Crystal, Symmetry, System, Method, Calculated band gap E_g [eV]
W₄ReMo₃Sn₄, Amm2, (100) in-plane biaxial strain of +1.5%, LDA, 0.00